Computed values

crystal	space group	case	theory	remark	calculated band gap [eV]	experiment
AlAuS<sub>2</sub>	I-42d, No. 122	-	DD-r²SCANH	-	2.19	-
BrHfISe<sub>2</sub>	C2, No. 5	-	evGW0@r²SCAN	-	2.79	-
zinc oxide	P3m1, No. 156	-	PBEsol+D3	-	0.63	ZnO (hexagonal): band gap = 3.2 eV (300 K, direct)
ordered Mg<sub>0.25</sub>Cd<sub>0.75</sub>S	C2/m, No. 12	in the MgCd<sub>3</sub>Se<sub>4</sub> lattice	HSE06	-	1.79	-
ordered Cd<sub>0.25</sub>Zn<sub>0.75</sub>S<sub>0.75</sub>Te<sub>0.25</sub>	Cm, No. 8	uniaxial strain ∥ [100]: -1.5%	LDA	doubtful: the gap is so narrow that the bands may be crossed or inverted	0.12	-
LaBiO2I2	P4mm	-	HSE06	-	2.33	-
Co<sub>3</sub>Ir	P-6m2, No. 187	-	SOGGA11	-	0.00	-
Mg2PtSn	P63/mmc	-	HSE06	-	0.00	-
IMgO<sub>6</sub>Tl	P312, No. 149	at a pressure of 12 GPa	M08-SO	-	5.56	-
BrCLaN<sub>2</sub>	P2<sub>1</sub>/m, No. 11	in the LaCN<sub>2</sub>Cl lattice	HSE06	-	4.62	-
HgSnSr	P6<sub>3</sub>mc, No. 186	ε = +2% along [0001], all other strain components zero	PBEsol	-	0.00	-
Bi2Ir	Fm-3m	-	HSE06	-	0.00	Bi2Ir (phase not stated): band gap = 0 eV (a metal, no gap)
Co<sub>4</sub>Si	I4/m, No. 87	-	LDA	-	0.00	-
SnGe3O8	C2/m	-	r²SCANh	-	3.07	-
Ti3Cu	Pm-3n	-	HISS+SOC	-	0.00	-
Mg<sub>2</sub>O<sub>3</sub>Zn	Immm, No. 71	uniaxial strain ∥ [001]: +1.6%	LMBJ	-	4.78	-